Computed values

crystal, symmetry, system, functional, remark, result
GaAlI4, P212121, -, "Meep, on r²SCAN with the gap of HSE06", -, wire-grid extinction ratio at 193 nm 42.7 dB; wire-grid transmittance at 193 nm 28 %
rhenium triboride, "P-6m2, hexagonal", "gap: HSE06, wavelength: 193, period: 100, width: 30, height: 225", "Meep, on r²SCAN", -, wire-grid extinction ratio at 193 nm 44.7 dB; wire-grid transmittance at 193 nm 15 %
BaMg3GeN4, Cm, "gap: HSE06, wavelength: 193, period: 100, width: 30, height: 150", an index that was given by hand, with an index that was given by hand, wire-grid extinction ratio at 193 nm 62.2 dB; wire-grid transmittance at 193 nm 28 %; film's refractive index n at 193 nm 2.20; film's extinction coefficient k at 193 nm 1.17
ScGaTi2Ta2O12, "Cmm2, orthorhombic", -, "Meep, on r²SCAN with the gap of HSE06", -, wire-grid extinction ratio at 193 nm 33.2 dB; wire-grid transmittance at 193 nm 26 %